DFT results

* TiS (space group P63/mmc), In substituting for Ti, 1 in 18: HSE06 near-Fermi-level density of states (DOS, window half-width ≈ 0.4 eV) 0.339 states/eV per atom